Calculated properties

## TiNiB₆N₆F₆ (P312)
r²SCAN+rVV10 results
volumetric mass density: 3.02 g/cm³
ΔE vs. competing phases: 42 meV/atom
atomization energy per atom: 6.16 eV per atom

## Zn₃PtPdIrCoCr (P4mm)
DFT-r2SCAN results
magnetic moment: 0.23 Bohr magnetons per atom

## HgTiO3 (R-3)
r²SCAN+U results
cell volume per atom: 12.4 Å^3/atom

## RhAcO₃ (Pnma)
DFT-r2SCAN results
cell volume per atom: 13.1 Å^3/atom

## MoTiCrO₆ (P2₁/c)
r²SCAN+U results
cell volume per atom: 10.5 Å^3/atom

## TiYN (Cmm2)
DFT-r2SCAN results
volumetric mass density: 5.13 g/cm³
ΔE vs. competing phases: 41 meV/atom
atomization energy per atom: 5.87 eV per atom
DOS at the Fermi level: 0.47 per eV per atom

## Ga₄CrV₇N₄ (P6₃mc)
DFT-PBEsol results
cell volume per atom: 11.3 Å^3/atom

## VBO4 (I41/amd)
DFT-HSE06 results
Young's modulus calculated with HSE06: 465 GPa
HSE06 shear modulus G: 189 GPa
bulk modulus B: 291 GPa

## BiBeRuO5 (P-1)
DFT-HSE06 results
calculated Eg: 0.80 eV

## Ca₄O₃ (P4/nmm)
DFT-r2SCAN results
volumetric mass density: 2.68 g/cm³
ΔE vs. competing phases: 35 meV/atom
atomization energy per atom: 5.13 eV per atom
DOS at the Fermi level: 0.17 per eV per atom

## Sn₂Zn₅Pt₃ (P3̄m1)
DFT-r2SCAN results
volumetric mass density: 11.11 g/cm³
ΔE vs. competing phases: 22 meV/atom
atomization energy per atom: 3.55 eV per atom
DOS at the Fermi level: 0.27 per eV per atom

## ZnGeSb₂ (Pmma), (101) slab
r²SCAN+rVV10 results
WF: 4.79 eV